Calculated properties

When Ga_Hf defect near the interface between amorphous HfO2 and the amorphous In3GaZn2O8 beneath it (site in the amorphous HfO2 film, 2.0 Å off interface 2, CN = 7 (O)) is calculated with TASK (remark: one site in one model; involves a charge at which the stack's own anions bond to each other; the same calculation in HSE06 missed its lab check), the trap energy E_T − E_V for the +1/-1 transition, with respect to the a-In3GaZn2O8 valence band is 0.25 eV.
When N_O defect near the interface between amorphous Al2O3 and the amorphous In3GaZn2O8 beneath it (in the amorphous In3GaZn2O8, 0.1 Å away from interface 1) is calculated with HISS (remark: one site in one model; a metastable level in HSE06; the glass itself may hold the carrier; includes a wider rearrangement of the stack; its depth differs with its charge; the same calculation in HSE06 missed its lab check), the trap energy E_T − E_V for the +2/+1 transition, with respect to the a-In3GaZn2O8 valence band is 3.13 eV.